Within r2SCAN+rVV10, the band of the Si-O stretch of OH bonded to Si (mixed with the bend of OH bonded to Si; the lower in wavenumber of 2 such; one mode per cell) at the reacting site after the step O-MoCl4* + BEt3 → O-MoEtCl3* + BEt2Cl (earlier: MoCl5 binds at O-H and loses Cl as HCl) on alpha-cristobalite SiO2 (101) surface carrying 4.9 × 10¹⁴ single silanols/cm² (slab model with a cell area of 1.6 nm²) (remark: such values missed their lab check in r2SCAN+rVV10; the product may have lower forms) is found to have a harmonic vibrational frequency of 897 1/cm.